DFT results

HSE06 on r²SCAN geometries predicts that an In atom (bonded to 5 O; to 6 O without the defect; 1.96 Å from the defect) at an O vacancy holding one H (charge -1; as H on metal; the missing O was bonded to 3 In; nearest metals In at 1.9 Å, In at 1.9 Å, In at 2.0 Å, Zn at 2.9 Å and Ga at 3.5 Å) in amorphous InGaZnO4 (cooled at 3 K/ps) (remark: such values missed their lab check, which had only other elements; a learned potential made the glass; metals trap two of the electrons, and in HSE06 such forms are almost never as stable as charge +1; includes a lasting rearrangement of the glass) has an indium-115 quadrupolar coupling C_Q of -154 MHz.
r²SCAN gives an In atom (bonded to 6 O; 2.87 Å from the defect) at an O vacancy holding two H (charge 0; as two H on metals; the missing O was bonded to 4 In; nearest metals In at 2.0 Å, In at 2.2 Å, In at 2.3 Å, In at 2.6 Å and In at 3.7 Å) in am-In$_{2}$O$_{3}$ (remark: such values missed their lab check, which had only other elements; a learned potential made the glass) an indium-115 quadrupolar coupling C_Q of 155 MHz and an electric-field-gradient (EFG) asymmetry η of 0.70.
r²SCAN predicts that an In atom (bonded to 6 O; 2.57 Å from the defect) at an O vacancy (charge 0; the missing O was bonded to 3 In; nearest metals In at 1.3 Å, In at 1.9 Å, In at 2.6 Å, In at 3.6 Å and Zn at 3.8 Å) in non-crystalline In–Ga–Zn oxide with [In]:[Ga]:[Zn] = 3:1:2 (remark: such values missed their lab check, which had only other elements; a learned potential made the glass) has an indium-115 quadrupolar coupling C_Q of -281 MHz and an electric-field-gradient (EFG) asymmetry η of 0.15.
LAK on r²SCAN geometries predicts that an In atom (bonded to 5 O; 3.38 Å from the defect) at interstitial H (charge -1; as a hydroxyl; nearest metals In at 2.4 Å, In at 2.6 Å, Zn at 2.6 Å, In at 2.6 Å and In at 3.3 Å) in non-crystalline In–Ga–Zn oxide with [In]:[Ga]:[Zn] = 2:1:1 (remark: such values missed their lab check, which had only other elements; a learned potential made the glass; it may ionize in a larger cell; metals trap two of the electrons, and in HSE06 such forms are almost never as stable as charge +1) has an indium-115 quadrupolar coupling C_Q of 195 MHz.